First-principles data

Task: estimate the rev-vdW-DF2 result for splitting of chemisorbed or physisorbed Si(CH3)(CHCH2) into SiCHCH2* + CH3* on aluminum-terminated θ-CuAl2(001) (remark: not checked against measurements).
Answer: reaction energy for separately adsorbed reactants and products 0.46 eV

Task: estimate the r²SCAN result for interstitial Al in Al3Ta (space group I4/mmm) (D022 structure) (remark: not checked against measurements).
Answer: migration volume in the basal plane 3.4 Å³, harmonic TST attempt frequency (Vineyard) for basal-plane hops 3.2 THz and absolute value of the imaginary vibrational frequency at the transition state for diffusion within the basal plane 3.8 THz

Q: What does rev-vdW-DF2 give for the reaction Al(N(CH3)2)3* + Ti(N(CH3)2)2Cl2* → Al(N(CH3)2)3Cl* + Ti(N(CH3)2)2Cl* on Al-terminated γ-TiAl(110) (remark: this method puts whole depositions too far uphill)?
A: The reaction energy for separately adsorbed reactants and products is 0.14 eV.

Task: estimate the rev-vdW-DF2 result for the reaction Ni(CH2CHCH2)(CH2CCH2)* → Ni(CH2CHCH2)* + CH2CCH2* on Ni-terminated δ-Ni2Si(100) (axes b < a < c).
Answer: breaking Ni-C bond distance at the TS 2.19 angstrom, ν_imag of the transition state (magnitude, slab frozen) 88 1/cm, net atomic Bader charges summed over the adsorbate in the transition state -0.73 e and zero-point vibrational energy correction to the forward reaction barrier -0.06 eV

Task: estimate the B2GP-PLYP-D3(BJ)//ωB97X-D3(BJ) result for dissociative electron attachment to gas-phase NiHI yielding NiH⁻ + I (remark: not checked against measurements; a ground state's spin is unsure).
Answer: 0 K thermochemical threshold energy 2.20 eV

Task: estimate the HSE06 on r2SCAN geometries result for an O atom (bonded to 1 In and 2 Ga; 2.82 Å from the defect) at an O vacancy (charge +2; the missing O was bonded to 2 In and 1 Ga; nearest metals Ga at 2.5 Å, In at 2.5 Å, In at 2.6 Å, Ga at 2.7 Å and In at 3.4 Å) in amorphous ternary oxide containing indium and gallium in a mole ratio of 1 to 1 (remark: such values missed their lab check; a learned potential made the glass).
Answer: C_Q (e²qQ/h) of ¹⁷O 6.11 MHz

Task: estimate the transition-state theory on ωB97M-V//r2SCAN+rVV10 result for bis(ethylcyclopentadienyl)ruthenium adsorbed on a full inhibitor layer of benzotriazole (bound by benzotriazole + OH* → C6H4N3* + H2O; 2.1 per nm²), less one molecule per cell, on a-SiO2 with a surface OH coverage of 4.1 per nm² (1.45 nm² surface unit cell, gas-phase pressure of 10 Pa) (remark: not checked against measurements; a better pose may have been missed; one patch of a glass that a learned potential made; the reference layer relaxed to a lower form; the slab has a lower form; with estimated vibrations).
Answer: lg θeq for molecular adsorption at 250 °C, with no reactions considered -5.5

Task: estimate the r2SCAN+rVV10//rev-vdW-DF2 result for the reaction Pt(MeCp)* → Pt* + (MeCp)* on Si-terminated PtSi(011) (axes b < a < c) (remark: the same calculation in rev-vdW-DF2 missed its lab check; the saddle is mainly another motion than the bond's breaking).
Answer: forward barrier Ea,fwd, referenced to the adsorbed reactant 0.62 eV

Q: What does HSE give for a vacant O site in tetragonal GeO2 (ground-state structure at each charge state q) (remark: not checked against measurements)?
A: The relaxation volume in charge state 0 is 2.2 Å³, the slope of the defect formation energy versus biaxial strain in the (001) plane (tensile positive) for charge state 0 is -131 meV/% and the dE_f/dε (uniaxial stress ∥ [100], tensile ε > 0, q = 0) is -36 meV/%.

Q: What does r2SCAN+rVV10 give for the etch step (*N)2(*NH)Si(SH) + HF(g) → (*N)2SiF(SH) + *NH2 (HF breaking the Si-N back bond (to *NH)) on β-Si3N4(0001) with 6.0 NH2 and 6.0 NH per nm² (1.50 nm² cell)?
A: The equilibrium length of the product's new Si-F bond is 1.67 angstrom and the equilibrium length of the product's new N-H bond is 1.00 angstrom.

Task: estimate the r2SCAN with semicore states result for an O atom (bonded to 4 Ga at 1.90 to 2.30 Å) in amorphous Ga2O3 (defect-free, quenched sample 3) (remark: such values missed their lab check; a learned potential made the glass).
Answer: C_Q (e²qQ/h) of ¹⁷O 3.88 MHz

Q: What does r2SCAN+rVV10 give for Mo(NtBu)2(NMe2)2 adsorbed on hydroxylated monoclinic HfO2(-111), with 2.3 terminal OH and 2.3 bridging OH per nm² (associative (non-dissociative) adsorption at 0.57 nm⁻²) (remark: not checked against measurements)?
A: The adsorption energy (negative if bound) is -2.11 eV.

Q: What does r2SCAN ΔSCF on r2SCAN+rVV10 geometries give for an F atom (bonded to 3 Ru of the surface; one of 2 alike) of reacted F2 (split into 2 × F (on Ru)) on adsorbate-free Ru(0001) (coverage 0.99 × 10¹⁴ cm⁻²) (remark: not checked against measurements; other products may be lower)?
A: The F 1s XPS BE shift (ref. F bonded to F in F2 gas, adsorbate-free surface WF added) is -8.55 eV, the initial-state contribution to the F 1s core-level shift relative to F bonded to F in gas-phase F2 (work function of the adsorbate-free surface added) is -3.21 eV and the final-state term of the F 1s CLS (ref. F bound to F in gas-phase F2, adsorbate-free surface WF added) is -5.34 eV.

Q: What does HSE give for the vacancy–Sn complex (Va_In–Sn_In) in indium gallium zinc oxide InGaZnO4 (space group P2/m) (Ga and Zn ordered in rows, charge -1, spin 1/2, on the In site with 6 O at a mean 2.19 Å and the In site with 6 O at a mean 2.19 Å, about C1 symmetry, nucleus: O with 1 Zn at 2.02 Å and 2 In at 2.23 Å, with the most spin)?
A: The ¹⁷O principal hyperfine coupling constant (smallest in magnitude) is 82.1 MHz, the intermediate-magnitude principal value of the ¹⁷O hyperfine tensor is 83.0 MHz, the largest-magnitude principal value of the ¹⁷O hyperfine tensor is -316 MHz and the core spin-polarisation contribution to A_iso(¹⁷O) is 114 MHz.

Q: What does PW6B95-D3(BJ)//ωB97X-D3(BJ) give for the gas-phase protolysis MoH2Cp2 + HCl → MoH2CpCl + CpH (remark: the same calculation in ωB97M-V missed its lab check on activation energies; the saddle lies below the separated products)?
A: The activation enthalpy at 298 K relative to the separated reactants on the singlet surface is 107.9 kJ mol⁻¹.

Task: estimate the ωB97M-V/SMD//B3LYP-D4 with 12 explicit outer waters plus a DLPNO-CCSD(T) correction found without them result for the reaction of [B(OH)3] with H4SiO4 in water to give [B(H3SiO4)(OH)2] and H2O (ligand, in any protonation state: silicate) (remark: not checked against measurements, and ωB97M-V/SMD's mean absolute error on binding constants is 1.8 log units).
Answer: decimal logarithm of the equilibrium constant K at 25 °C 0.5

Task: estimate the optB88-vdW//rev-vdW-DF2 result for a surface-bound CH3 layer on (010)-oriented ScSi with scandium–silicon termination (unit cell with c < a < b) (lateral cell area: 1.16 nm²) (remark: not checked against measurements).
Answer: adsorption energy per adsorbate averaged over the adlayer, 0.9 per square nanometre, negative if bound -2.34 eV, adsorption energy per adsorbate averaged over the adlayer, 3.4 per square nanometre, negative if bound -2.37 eV, adsorption energy per adsorbate averaged over the adlayer, 5.2 per square nanometre, negative if bound -2.20 eV, adsorption energy per adsorbate averaged over the adlayer, 6.9 per square nanometre, negative if bound -2.10 eV, adsorption energy per adsorbate averaged over the adlayer, 8.6 per square nanometre, negative if bound -1.90 eV and adsorption energy per adsorbate averaged over the adlayer, 13.8 per square nanometre, negative if bound -1.18 eV

Task: estimate the B2GP-PLYP-D3(BJ)//ωB97X-D3(BJ) result for the gas-phase dissociative ionization e⁻ + TaCl4(StBu) → TaCl3(StBu)⁺ + Cl + 2 e⁻ (remark: not checked against measurements).
Answer: 0 K thermochemical threshold energy 10.12 eV

Q: What does r²SCAN give for polar orthorhombic (Pca21) Hf0.5Zr0.5O2 (ε = 0% (biaxial), (111) film, Hf16Zr16O64 SQS supercell, uniform P reversal along the tetragonal-mediated path) (remark: not checked against measurements)?
A: The polarisation switching barrier is 61.4 meV per formula unit and the ½ΔP on switching, c-axis component is 52.0 μC/cm².

Q: What does RPBE + defect scattering theory give for Cl on Sc's site in Al3Sc (space group Pm-3m) (remark: not checked against measurements)?
A: The dilute-limit defect resistivity per at.% is 10.9 μΩ cm per at.%.

Q: What does RPBE ΔSCF on r2SCAN+rVV10 geometries give for an O atom (in NO; bonded to N) of reacted FNO (split into F (on Cu) and NO (on Cu)) on bare Cu(111) (coverage 1.14 per nm²) (remark: not checked against measurements; other products may be lower)?
A: The O 1s XPS chemical shift referenced to O bonded to N in the free FNO molecule after addition of the adsorbate-free surface's work function is -8.27 eV.

Q: What does HSE give for near-interfacial O_i defect in an a-HfO2/a-InGaZnO4 stack (0.5 Å into the amorphous HfO2 from interface 1, bonded to 1 Hf + 1 O + 1 Zn at charge 0, bonded to 1 Hf + 1 In + 1 Zn at charge -2) (remark: one site in one model; a metastable level; includes a wider rearrangement of the stack; not converged with the cell's size; its depth differs with its charge; this method missed its lab check; includes rebonding)?
A: The ε_vert(-1→-2) − E_VBM(a-InGaZnO4) is 3.73 eV, the relaxation energy after the vertical transition from charge -1 to -2 is 2.36 eV and the offset ΔQ of the potential energy minima in the configuration coordinate diagram, -1/-2 is 22.6 amu^½ Å.

Q: What does r²SCAN give for In interstitial in a-Si4O5N2 (+1 charge state, average over supercells) (remark: a learned potential made the glass)?
A: The Bader atomic charge of In at the TS of the hop is 0.88 e, the N↑ − N↓ at the saddle point of migration is 0 μ_B, the distance between In and the closest neighboring atom in the activated state of migration is 2.33 angstrom and the E_strain of the glass (transition state of migration) is 1.44 eV.

Q: What does transition-state theory on rev-vdW-DF2//r2SCAN+rVV10 give for the reaction S (adatom) + Si (top layer) → S (top layer) + Si (adatom) (an adatom's exchange into the top layer) on clean Si(001)-2×1, strained by −1.5% in its plane (2.29 nm² cell) (remark: not checked against measurements; a bare dimer is flat rather than buckled in some state)?
A: The log₁₀ of the first-order rate constant for barrier crossing at 400 °C, in s⁻¹ is 3.2, the log₁₀ of the first-order rate constant for barrier crossing at 600 °C, in s⁻¹ is 5.4, the log₁₀ of the first-order rate constant for barrier crossing at 800 °C, in s⁻¹ is 6.9 and the log₁₀ of the first-order rate constant for barrier crossing at 1000 °C, in s⁻¹ is 7.9.

Task: estimate the r²SCAN result for O vacancy near the amorphous SiO2/amorphous InGaZnO4 interface (6.4 Å into the amorphous InGaZnO4 from interface 1, total charge 0, reaction: the O vacancy + H2 → 2 H on its cations) (remark: one path at one site in one model; may include a change elsewhere in the stack; the reactants have a lower arrangement; only H's modes are counted, with one too many at the saddle; not checked against measurements).
Answer: zero-point energy correction to the forward activation energy, with hydrogen -0.054 eV, change in forward barrier height due to zero-point energy, deuterated -0.038 eV, zero-point vibrational energy correction to the reverse activation barrier, ordinary hydrogen (¹H) -0.023 eV, ZPE(transition state) − ZPE(final state) for deuterium -0.016 eV, ZPE correction to the reaction energy (H) -0.031 eV and ΔE_ZPE (reaction, D) -0.022 eV

Q: What does ωB97M(2)//PBE0-D3(BJ) give for the gas-phase reaction W(NEtMe)6 → WH(NEtMe)5 + MeN=CHMe (remark: not checked against measurements)?
A: The Δ‡H at 298 K (one step) is 253.4 kJ mol⁻¹.

Task: estimate the B2GP-PLYP-D3(BJ)//ωB97X-D3(BJ) result for the gas-phase dissociative ionization e⁻ + CH2=C=O → CHCO + H⁺ + 2 e⁻ (parent molecule: ketene) (remark: this method's mean absolute error is over its lab check's limit).
Answer: 0 K thermochemical threshold energy 18.02 eV

Task: estimate the ωB97M(2) with measured sublimation enthalpies result for the reaction Rh(MeCp)(chd)(g) + 6 N2H4(g) → Rh(s) + 12 HCN(g) + 27/2 H2(g) (chd: 1,3-cyclohexadiene) (remark: the same calculation in ωB97M-V missed its lab check).
Answer: ΔH_rxn(298 K) 9.11 eV

Task: estimate the transition-state theory on r2SCAN+rVV10 result for the reaction [C4H9O3P]H* + HfCl4 → [C4H9O3P]HfCl3* + HCl at a full inhibitor layer of butylphosphonic acid (bound by BuPO3H2 → PC4H10O3* + ½ H2; 5.9 per nm²) on bare Mo(110) (1.54 nm² cell, gas at 10 Pa) (remark: not checked against measurements; from a constrained structure, not a true saddle; with estimated vibrations).
Answer: log10 of the forward prefactor in s⁻¹ at 250 °C, with the adsorbed state as the initial state 12.5 and log10 of the first-order rate constant for reaction of the adsorbed species, in s⁻¹, at 250 °C -30.8

Task: estimate the r²SCAN result for Mn at the Cu/β-Si3N4 coincidence phase boundary, (111) plane of Cu against (0001) plane of β-Si3N4 (Γ = 1/0.50 atoms/nm², 9:1 interface supercell, twisted by 0°, Si3N4 lattice strained -0.3% and -0.3%) (remark: this method missed its lab check; an idealized interface, with no sites tried inside the Si3N4; the conductor would break within itself first; the fracture surfaces are metastable; includes a transfer of charge that parted faces wouldn't have).
Answer: effect of solute on work of separation, per solute atom, Rice-Wang (positive = cohesion-enhancing, negative = embrittling), Si3N4-side fracture surface carrying the solute -0.75 eV and ΔW_sep (solute on the Si3N4 fracture surface) -0.24 J m-2

Task: estimate the r²SCAN result for polar orthorhombic ZrO2 (space group 29) with cation-site Pb at 6.25% and compensating O vacancies on 3.12% of the O sublattice (fully relaxed Zr30Pb2O62 supercell, one special quasi-random structure) (remark: not checked against measurements).
Answer: average ion-clamped dielectric constant ε∞ 5.13

Task: estimate the LDA result for GaN (wurtzite), Ca content 16.7% and Ti content 16.7% of cation sites (fully relaxed, single Ga32Ca8Ti8N48 SQS, single domain) (remark: not checked against measurements).
Answer: piezoelectric coefficient e33 1.27 C m⁻², piezoelectric coefficient e31 -0.50 C m⁻², piezoelectric coefficient e15 -0.30 C m⁻² and e31,f piezoelectric coefficient of a substrate-clamped film -1.11 C m⁻²